Calculated properties

Q: What does HSE06 give for Zn substituting for Ag in SrAgAl6 (P4/mmm) (1 in 4)?
A: The density of states within about 0.4 eV of the Fermi level is 0.239 states/eV per atom.